Task: estimate the DFT (LDA) result for Ge6SeTe5 in Cm (+2% biaxial strain in the (001) plane, other dimensions held).
Answer: electron band mass 0.25 m0

Task: estimate the DFT-PBE result for ordered ZnSe0.5Te0.5 in R3m.
Answer: lowest optical phonon frequency at Γ (imaginary shown as negative) 47.16 cm-1

Task: estimate the GLLB-SC result for W2SSeTe2 in P3m1 (at 0.5 GPa) (remark: doubtful).
Answer: electron band mass 0.57 m0

Q: What does DFT-PBE give for AlScGaN3 in I4mm?
A: The atomic volume is 10.1 Å³/atom.

Q: What does MACE-MPA-0+D3(BJ) (machine-learned potential) give for Cs2GeSe3 in C2/m?
A: The ΔE_f is -0.94 eV/atom.

Task: estimate the DFT-r2SCAN result for In2ScYN4 in R-3m (-4.5% uniaxial strain along [11-20], other dimensions held).
Answer: lowest optical phonon frequency at Γ (imaginary shown as negative) 89.30 cm-1, average electronic part of the relative permittivity 7.830 and static refractive index n(0) averaged over directions 2.798

Q: What does SevenNet-0 (machine-learned potential) give for ZnN2O6 in Pa-3 (-4.5% biaxial strain in the (110) plane)?
A: The atomic volume is 11.8 Å³/atom.

Task: estimate the DFT-PBEsol result for Al3AsSb2 in Cc.
Answer: harmonic mean of the directional hole effective masses 0.193 m0 and ΔE relative to the Imm2 configuration -2.486 meV/atom